Simulation summary

monoclinic Ga6N5P (Cm), point defect V_Ga[0] (site 2 of 6), 24-atom cell, from the pure elements by r2SCAN → energy of formation 6.17 eV
rhombohedral NbHfCN (R3m), point defect V_N[0], 28-atom cell, from the pure elements by MACE-MPA-0 (machine-learned potential) → energy of formation 2.57 eV
Ge3Si7 (R3m), neutral Si-on-Ge antisite (next to 4 Ge), 40-atom cell, Si-rich by PBEsol → energy of formation 0.03 eV
monoclinic Nb2Ta4CN5 (Pm), point defect V_N[0] (site 3 of 5), 24-atom cell, from the pure elements by PBE → energy of formation 3.00 eV
fluorite-type NiSi2, point defect V_Si[0], 24-atom cell, Si-rich by LDA (remark: doubtful: it includes the strain energy of another functional's geometry) → energy of formation 1.31 eV
WMo5 (P4/mmm), neutral C interstitial, 24-atom cell, Mo-rich by PET-OMAD-S (machine-learned potential) → energy of formation 1.56 eV
rhombohedral AlInPSb (R3m), point defect Sb_P[0], 28-atom cell, from the pure elements by PET-MAD-S 1.6 (machine-learned potential) → energy of formation 0.75 eV
triclinic Zn5Cd5S2Te8 (P1), point defect Zn_i[0], 40-atom cell, from the pure elements by PBEsol → energy of formation 1.23 eV
hexagonal NaPt2Se3 (sodium platinum selenide) (P6_3mc), point defect Na_Pt[0] (6-fold site), 24-atom cell, from the pure elements by PBE (remark: doubtful: it includes the strain energy of another functional's geometry) → energy of formation 1.59 eV
trigonal MoWSeTe3 (P3m1), point defect V_Te[0] (site 3 of 3), 24-atom cell, from the pure elements by r2SCAN (remark: doubtful: it includes the strain energy of another functional's geometry) → energy of formation 2.42 eV
monoclinic SnSi9 (tin silicide) (Cm), point defect V_Si[0] (site 6 of 9), 30-atom cell, Si-rich by PBE → energy of formation 3.23 eV
delafossite ScCuO2 (R-3m), point defect V_Cu[0], 28-atom cell, from the pure elements by PBEsol → energy of formation 1.19 eV
WS2 (P63/mmc), neutral Li interstitial, 24-atom cell, W-rich by PBE+D3(BJ) → energy of formation -0.39 eV
cubic CdZnAl4O8 (cadmium zinc aluminum oxide) (F-43m), point defect V_O[0] (next to 3 Al and 1 Zn), 28-atom cell, from the pure elements by revTPSS (remark: doubtful: it includes the strain energy of another functional's geometry) → energy of formation 5.77 eV
SnSi5C6 (P3m1), neutral Si interstitial, 48-atom cell, from the pure elements by PBEsol (remark: doubtful) → energy of formation 6.41 eV
CuAu-ordered AlInAs2, point defect V_As[0], under +2% of biaxial strain in the (001) plane, 32-atom cell, from the pure elements by PBE → energy of formation 3.08 eV